First-principles data

hydroxylated α-cristobalite SiO2(101) (single silanols, 4.9 OH/nm²), band of the N-C stretch of CH2 bonded to C and N (mixed with the N-C stretch of CH3 bonded to N; the higher in wavenumber of 2 such; one mode per cell) at the reacting site after the step O-H* + Hf(NEtMe)4 → O-Hf(NEtMe)3* + HNEtMe, lateral cell size 1.6 nm² by rev-vdW-DF2 (remark: such values missed their lab check in r2SCAN+rVV10; the product may have lower forms) -> ν̃_harm 1146 1/cm
bare tetragonal SrTiO3(001), SrO-ended, ordered monolayer of the sulfonic acid C6H6O3S (R-SO3H → RSO3* + H*, R = phenyl, H* on a surface anion) by optB88-vdW on rev-vdW-DF2 geometries (remark: not checked against measurements; a small difference, which magnifies errors) -> energy change per molecule added on taking the packing density from 2.20 to 3.30 per nm² (negative if energy is released) -3.3 eV
the reaction AlH3(N(CH3)3)* → AlH3* + N(CH3)3* on Rh(111) precovered with 9.9 F per nm², 1.01 nm² cell by harmonic transition-state theory on RPBE//rev-vdW-DF2 (remark: any barrier to entering the layer is left out; may be too fast, as any rise to the separated fragments isn't counted) -> log10 of the reactive sticking probability at 300 °C, assuming no blocking by the layer -5.8
wurtzite AlN in P63mc, Hf on Al's site next to Sc on Al's site, charge 0, spin 1/2, about C1 symmetry, nucleus: Al with 4 N at 1.88 to 1.89 Å, 5.32 Å from the atom with the most spin by PBEsol on HSE06 geometries -> ²⁷Al nuclear quadrupole coupling constant (NQCC) 1.71 MHz, Voronoi atomic spin population ρ 0.006 electrons
monoclinic HfO2 in P21/c, Lu on Hf's site next to Sn on Hf's site, charge +1, spin 1, about C1 symmetry, nucleus: O with 1 Sn at 2.01 Å, 1 Hf at 2.10 Å, 1 O at 2.26 Å and 1 Lu at 2.38 Å, 2.98 Å from the atom with the most spin by r2SCAN on HSE06 geometries (remark: in a test radical the isotropic part was over 25% off the all-electron value) -> ¹⁷O A_iso -27.2 MHz, anisotropic ¹⁷O hyperfine coupling constant b (A∥ = a + 2b) -26.9 MHz
2H-stacked MoS2 (P63/mmc) in which osmium substitutes for 4.17% of the molybdenum atoms (impurity density 7.7×10²⁰ cm⁻³), bulk layered crystal, periodic neutral dopants, undoped r2SCAN+rVV10 lattice, site symmetry mm2, no SOC by LAK on r2SCAN+rVV10 geometries (remark: not checked against measurements; one dopant per cell can't show mixed charge states) -> no. of free carriers per dopant (host conduction or valence band) 0.00
single Cu adatom on monolayer h-BN under 3% of biaxial tension by r2SCAN+rVV10 -> shortest distance to an N atom at the most stable adsorption site 2.07 Å, vertical distance above the outermost atom of the clean surface, at the minimum-energy site 2.09 Å, Bader charge at the most stable site 0.01 e, absolute Hirshfeld spin moment of the adatom at its most stable site 0.82 μ_B
GaN(10-10), with one NH2 on each top Ga and one H on each top N, band of the antisymmetric Ga-N stretch of NH bonded to three Ga (mixed with the Ga-N stretch of NH2 bonded to Ga; 11 modes per cell), 1.0 nm² cell by rev-vdW-DF2 -> mean internuclear distance r of the bonds taking part in the stretch 1.954 Å
In-Ga-Zn oxide (amorphous, 1:3:6 metal atomic ratio), O atom (neighbours Ga at 1.77 Å (which has 4 O), Zn at 1.92 Å (4 O), Zn at 2.11 Å (4 O); 2.22 Å from the defect) at an O vacancy holding one H (charge +1; as H on metal; the missing O was bonded to 2 Ga and 2 Zn; nearest metals Zn at 1.8 Å, Ga at 1.9 Å, Ga at 2.4 Å, Zn at 2.4 Å and Ga at 3.5 Å) by HSE06 ΔSCF on r2SCAN geometries (remark: not checked against measurements; a learned potential made the glass; without the cell's charged background, about 0.2 eV higher per unit of positive charge) -> core-electron binding energy shift ΔCEBE of O 1s from the O mean in the defect-free film 0.11 eV
CH3NC(CH3)(O)NCH3* → CH3NC(CH3)O* + CH3N* on Cu(111) by rev-vdW-DF2 (remark: not checked against measurements) -> surface reaction energy ΔE, each adsorbate in its own cell -1.40 eV
alpha-alumina, aluminum-site arsenic, net charge +2 e by r2SCAN + T-matrix (remark: not checked against measurements; the defect's scattering is probably a little low; a charged defect's resonance can depend on the cell's size) -> lowest resonant phonon-scattering frequency, sharp or broad, from the scattering phase shifts 11 THz
nitrogen interstitial close to the SiO2/Si3N4 interface, 1.2 Å from interface 1 in a-SiO2, bonded to 1 N for q = +3 and to 3 Si for q = -3 by r2SCAN (remark: one site in one model; a metastable level in HSE06; includes a wider rearrangement of the stack; the defect moves or rebonds away from this site; not converged with the cell's size; the same calculation in HSE06 missed its lab check) -> (-2/-3) charge transition level above the VBM of amorphous Si3N4 1.24 eV